Calculated properties

r²SCAN gives N on O's site in amorphous In-Ga-Zn oxide (In:Ga:Zn = 5:1:6) (at an O site originally bonded to Zn at 2.02 Å, Zn at 2.03 Å, In at 2.17 Å, In at 2.19 Å) (remark: a learned potential made the glass; not checked against measurements, and a related check on crystals missed; a single hole may be bound too weakly; one site in one model) a transition level below conduction band (+1/0) of 0.37 eV and a transition level above valence band (+1/0) of 0.65 eV. HSE06 (relaxed in HSE06) predicts that one N atom replacing one O atom in a-InGaZnO₄ at a reduced density of 5.24 g/cm³ (site: O, original bonds: O–Ga 1.84 Å, O–Ga 1.84 Å, O–Zn 2.04 Å) (remark: a learned potential made the glass; not checked against measurements, and a related check on crystals missed; the RPA puts such levels lower in energy; one site in one model) has a transition level below conduction band (+1/-1) of 0.80 eV.